{"formula": "Na3TbBi2S6", "sg": "C2/m, monoclinic", "xc": "r2SCAN meta-GGA", "hole mass (at 2° from a) [m_e]": 0.38, "hole mass (along b) [m_e]": 0.81, "hole mass (at 2° from the normal to the ab plane) [m_e]": 2.1}
{"formula": "ZnS", "sg": "P3m1, trigonal", "experimental value": "ZnS (phase not stated): hole mass = 1.4 m_e (along c); ZnS (α, P63mc): hole mass = 0.5 m_e (in the basal plane)", "xc": "r2SCAN meta-GGA", "hole mass (in the ab plane) [m_e]": 1.1, "hole mass (along c) [m_e]": 1.9}
{"formula": "Ba4TiIr2O10", "sg": "Cmc21, orthorhombic", "xc": "r2SCAN meta-GGA", "hole mass (along a) [m_e]": 2.0, "hole mass (along c) [m_e]": 5.8, "hole mass (along b) [m_e]": 21}
{"formula": "NaLiZn3O4", "sg": "Cm, monoclinic", "xc": "r2SCAN meta-GGA", "hole mass (along b) [m_e]": 2.1, "hole mass (at 3° from c) [m_e]": 2.6, "hole mass (at 3° from the normal to the bc plane) [m_e]": 3.9}
{"formula": "FrMg4Bi2Sb", "sg": "P4/mmm, tetragonal", "xc": "r²SCAN+rVV10", "hole mass (in the ab plane) [m_e]": 0.78, "hole mass (along c) [m_e]": 1.6}
{"formula": "CaLa3VO8", "sg": "Cmcm, orthorhombic", "xc": "r2SCAN meta-GGA", "hole mass (along a) [m_e]": 0.99, "hole mass (along c) [m_e]": 5.7}
{"formula": "PCl3", "sg": "Pnma, orthorhombic", "xc": "r²SCAN+rVV10", "hole mass (along a) [m_e]": 1.4, "hole mass (along c) [m_e]": 1.6, "hole mass (along b) [m_e]": 6.3}
{"formula": "C10H8Cl2N2S2Si", "sg": "P-1, triclinic", "xc": "r²SCAN+rVV10", "hole mass (at 2° from a) [m_e]": 1.2, "hole mass (at 22° from [01−1]) [m_e]": 13, "hole mass (at 15° from [011]) [m_e]": 37}
{"formula": "Ca2PbF8", "sg": "C2/m, monoclinic", "xc": "r2SCAN meta-GGA", "hole mass (along c) [m_e]": 3.3, "hole mass (normal to the bc plane) [m_e]": 49}
{"formula": "Sm2Be2GeO7", "sg": "P-421m, tetragonal", "xc": "r2SCAN meta-GGA", "hole mass (in the ab plane) [m_e]": 25, "hole mass (along c) [m_e]": 8.0}
{"formula": "KSnVCl6", "sg": "P312, trigonal", "xc": "r²SCAN+U+rVV10", "hole mass (in the ab plane) [m_e]": 1.4, "hole mass (along c) [m_e]": 3.7}
{"formula": "LiNbO3-type LiTaO3", "xc": "r2SCAN meta-GGA", "hole mass (in the ab plane) [m_e]": 2.9, "hole mass (along c) [m_e]": 3.6}